crystal; space group; method; formation energy [eV/atom]
CaLa5Ga6; Cmmm; r²SCAN; -0.60
Ru4ZnSi3; P4/mmm; r²SCAN; -0.54
Na3Sr2UO6; C2/m; r2SCAN+U; -2.79
RaPt2S4; P21/m; r²SCAN; -1.02